r2SCAN+rVV10 run on Hg7HfAs16 [P1] finished: crystal density = 7.97 g/cm3, E_compound − E_competing phases = 143 meV atom⁻¹, cohesive energy (E_coh) = 2.50 eV/atom, Fermi-level density of states = 0.12 per eV per atom
DFT (r2SCAN) run on LiPrO2 [P21/c] finished: crystal density = 5.89 g/cm3, E_compound − E_competing phases = -7 meV atom⁻¹
DFT (r2SCAN) run on alpha-Al2O3 [R-3c] finished: crystal density = 3.99 g/cm3, E_compound − E_competing phases = -313 meV atom⁻¹, cohesive energy (E_coh) = 6.45 eV/atom [lab value: density 3970 kg/m³, or 3.97 g/cm³ (hexagonal), cohesive energy 6.342 eV per atom (hexagonal, 0 K)]
DFT (r2SCAN) run on Be8FeSi7As12P4 [P1] finished: crystal density = 3.80 g/cm3, E_compound − E_competing phases = 54 meV atom⁻¹, cohesive energy (E_coh) = 3.89 eV/atom, Fermi-level density of states = 0.06 per eV per atom
DFT (r2SCAN) run on ScMoGe [I4/mmm] finished: crystal density = 6.70 g/cm3, E_compound − E_competing phases = 37 meV atom⁻¹, cohesive energy (E_coh) = 5.09 eV/atom, Fermi-level density of states = 0.64 per eV per atom
DFT (r2SCAN) run on HfF4 [I4/mmm], spin polarisation off finished: crystal density = 6.42 g/cm3, cohesive energy (E_coh) = 5.93 eV/atom [lab value: HfF4 (C2/c): cohesive energy 5.97 eV per atom (heats of formation); HfF4 (monoclinic, C2/c): density 7.13 g/cm³]
r2SCAN+rVV10 run on B1 PbSe finished: crystal density = 8.22 g/cm3, cohesive energy (E_coh) = 3.57 eV/atom [lab value: density 8.275 g/cm³ (clausthalite, calculated from X-ray cell), cohesive energy 523 kJ/mol (heats of formation)]
DFT (r2SCAN) run on Pt4La2B [P21/m] finished: crystal density = 12.50 g/cm3, E_compound − E_competing phases = 16 meV atom⁻¹, cohesive energy (E_coh) = 6.31 eV/atom, Fermi-level density of states = 0.34 per eV per atom
DFT (r2SCAN) run on ScIn28Ga3O48 [P-1] finished: crystal density = 6.90 g/cm3, E_compound − E_competing phases = 18 meV atom⁻¹, cohesive energy (E_coh) = 4.62 eV/atom
DFT (r2SCAN) run on sigma-OsNb2 finished: crystal density = 12.43 g/cm3, E_compound − E_competing phases = 3 meV atom⁻¹, cohesive energy (E_coh) = 7.29 eV/atom, Fermi-level density of states = 0.72 per eV per atom
DFT (r2SCAN) run on Sn4CsS8 [R-3m] finished: crystal density = 3.40 g/cm3, E_compound − E_competing phases = 1 meV atom⁻¹, cohesive energy (E_coh) = 3.52 eV/atom, Fermi-level density of states = 0.24 per eV per atom
DFT (r2SCAN) run on Tl2ThTe3 [C2/m] finished: crystal density = 7.45 g/cm3, E_compound − E_competing phases = -39 meV atom⁻¹, cohesive energy (E_coh) = 3.78 eV/atom
r2SCAN+rVV10 run on CsAsTe2 [P21/c] finished: crystal density = 5.01 g/cm3, E_compound − E_competing phases = 32 meV atom⁻¹, cohesive energy (E_coh) = 2.76 eV/atom
r2SCAN+rVV10 run on Y6As5Te [C2/m] finished: crystal density = 5.70 g/cm3, E_compound − E_competing phases = 0 meV atom⁻¹, cohesive energy (E_coh) = 5.48 eV/atom, Fermi-level density of states = 0.17 per eV per atom
DFT (r2SCAN) run on GaY3O6 [Cmc21] finished: crystal density = 5.41 g/cm3, E_compound − E_competing phases = 2 meV atom⁻¹, cohesive energy (E_coh) = 6.65 eV/atom
DFT (r2SCAN) run on Sn11RhSr4O16 [P1] finished: crystal density = 5.78 g/cm3, E_compound − E_competing phases = 208 meV atom⁻¹, cohesive energy (E_coh) = 4.67 eV/atom